Computed values

| Crystal | Symmetry | Functional | Result |
|---|---|---|---|
| ZrTa2AlC2 | P6_3mc, No. 186 | DFT (PBEsol) | C33 327.5 GPa; C44 154.5 GPa; isotropic Poisson ratio (VRH) 0.211; v_L (polycrystal) 6.209 km s⁻¹; S-wave velocity of the polycrystalline material 3.760 km s⁻¹; θ_D^el 515.0 K |
| marcasite-type OsN2 | - | DFT (PBEsol) | lowest zone-center optical phonon frequency (negative if imaginary) 173.3 1/cm |